At the ωB97M-V//ωB97X-D3(BJ) level, the gas-phase dissociation AlMe(tBu)⁺ → AlMe⁺ + tBu (remark: not checked against measurements) shows a dissociation energy D_0 of 3.07 eV.

At the ωB97M-V//ωB97X-D3(BJ) level, the gas-phase dissociation Pt(C2H4)(CO)2⁺ → Pt(CO)2 + C2H4⁺ (remark: not checked against measurements) shows a dissociation energy D_0 of 3.07 eV.

At the ωB97M-V//ωB97X-D3(BJ) level, formation of the Bi(SH)₂⁻ product ion from gas-phase Bi(SH)₃⁻ by SH loss (remark: not checked against measurements) shows a dissociation energy D_0 of 1.77 eV.

According to ωB97M-V//ωB97X-D3(BJ), gas-phase fragmentation of the SiFClBr₂⁻ anion to SiClBr₂⁻ and atomic fluorine (remark: not checked against measurements) has a dissociation energy D_0 of 4.32 eV.